Simulation summary

According to PBEsol + Landauer transport, the Σ3 (112) symmetric tilt grain boundary about the [1-10] axis in CsCl-type NiAl, with Al substituting for Ni (4.98 at/nm² of solute) (remark: the same calculation in r2SCAN missed its lab check on pure metals' clean boundaries; the solute changed the boundary's structure; may not be converged) has a specific resistance added to the clean boundary's of 0.231 fΩ m², a specific resistance of 0.512 fΩ m², a mean electron reflection probability of 35.0 % and a Landauer conductance per area of 0.6831 ×10¹⁵ S/m².
At the LAK + Landauer transport level, Cl at the Σ19 (116)[1-10] symmetric tilt grain boundary in bcc Mo (interstitial, 1.63 solute atoms per nm²) (remark: the same calculation in r2SCAN missed its lab check on pure metals' clean boundaries; may not be converged) shows a specific resistance added to the clean boundary's of 0.086 fΩ m², a specific resistance of 0.983 fΩ m², a mean electron reflection probability of 53.9 % and a Landauer conductance per area of 0.5485 ×10¹⁵ S/m².